Simulation summary

HfSSe (P3m1), sheet, 2 layers
functional: PBE+D3(BJ)
valence band maximum below the vacuum level: 5.68 eV

ordered Ga<sub>0.5</sub>Al<sub>0.5</sub>N (P3m1), (11-20) face, t<sub>film</sub> = 9.5 Å
functional: r²SCAN+rVV10
valence band maximum below the vacuum level: 6.07 eV

AlF<sub>4</sub>Li, slab model of the (110) surface, thickness ~9 Å, Br replacing the outermost F atoms
functional: r2SCAN
valence band maximum below the vacuum level: 7.72 eV

CrOCl, Se substituting for Cl in a sheet, 12.5% Se
functional: PBE
remark: doubtful
valence band maximum below the vacuum level: 5.49 eV